Simulation summary

Crystal & Symmetry & Case & Functional & Remark & Result \\
\hline
SrCd4Ge3 & P4/mmm & - & DFT-PBEsol & - & lowest optical phonon at the zone centre (negative if imaginary) 22.85 cm⁻¹ \\
SiAs$_2$O$_7$ & P6$_3$/m & lattice parameters set to SiP$_2$O$_7$ values & DFT-HSE06 & - & calculated smallest direct gap 5.955 eV \\
Hf$_2$Te & C2/m & - & MS-PBEl & - & calculated band gap 0.0 eV \\
Sc$_3$Au$_2$Ag & P4/mmm & - & DFT-HSE06 & doubtful: it includes the strain energy of another functional's geometry & energy of formation -0.7 eV per atom \\